DFT results

With HISS, we obtain for CrCoNi₂ intermetallic (space group P4/mmm, #123) (at the lattice parameters of CrCoPt₂) (remark: doubtful: it relaxed to a cell whose proportions differ from the given one's by over 8%) a lowest optical phonon at the zone centre (negative if imaginary) of 130.1 cm⁻¹.
Calculations on AgTeF₆ (space group Fm-3m, #225) (+1.6% biaxial strain parallel to (111)) with HISS yield a lowest optical phonon at the zone centre (negative if imaginary) of 35.62 cm⁻¹.
With HSE06, we obtain for the barium gold arsenide Ba₂AuAs (space group Fm-3m, #225) (at the lattice parameters of Ba₂AuSb) a lowest optical phonon at the zone centre (negative if imaginary) of 42.75 cm⁻¹.
With LDA, we obtain for D03 GaFe₃ a lowest optical phonon at the zone centre (negative if imaginary) of 212.2 cm⁻¹.
Calculations on HfPdCuIn intermetallic (space group F-43m, #216) with PET-OMat-S (machine-learned potential) yield a lowest optical phonon at the zone centre (negative if imaginary) of 105.9 cm⁻¹.
Calculations on VMo2AlC2 (space group P63/mmc) with PBEsol yield a lowest optical phonon at the zone centre (negative if imaginary) of 60.91 cm⁻¹, a resistivity from phonons at 300 K (in the basal plane) of 21.49 μΩ cm, a resistivity from phonons at 300 K (along c) of 77.17 μΩ cm, an electron-phonon coupling constant λ of 0.539 and an electrons' mean free path at 300 K of 4.097 nm.
Calculations on BaSrPdGa (space group R3m) (at 6 GPa) with r²SCAN yield a lowest optical phonon at the zone centre (negative if imaginary) of 95.30 cm⁻¹.
Calculations on the barium magnesium aluminum arsenide Ba₂MgAl₂As₄ (space group C2/m, #12) with PET-OMAD-S (machine-learned potential) yield a lowest optical phonon at the zone centre (negative if imaginary) of 55.57 cm⁻¹, a mean lattice thermal conductivity at 300 K of 1.672 W/(m K) and a mean lattice thermal conductivity at 300 K with a single isotope of each element of 1.676 W/(m K).